Computed values

| crystal | space group | case | method | total magnetic moment per cell [Bohr magnetons] | maximum local spin moment [Bohr magnetons] |
|---|---|---|---|---|---|
| Cd2 Mg1 S2 Se1 | Imm2 | Sb substituting for Se, substitution level 1/5 | r²SCAN | 1 | 0.312 |